Computed values

Task: estimate the r²SCAN+rVV10 result for the reaction [C2H5O]* + MoF6 → F* + [C2H5O]MoF5* at a full inhibitor layer of ethanol (bound by EtOH → C2H5O* + ½ H2; 6.7 per nm²), less one molecule per cell, on clean W(110) (simulation cell cross-section 1.48 nm²) (remark: other bonds change too; the reference layer relaxed to a lower form).
Answer: Bader charge on the reacting W atom in the transition state 0.35 e, Bader charge on the reacting O atom in the transition state -1.14 e, Bader charge on the reacting Mo atom in the transition state 2.07 e and Bader charge on the reacting F atom in the transition state -0.71 e